First-principles data

formula	space group	method	calculated direct band gap [eV]
C11H15AuCl2N2O2	P1	evGW0@r2SCAN	4.374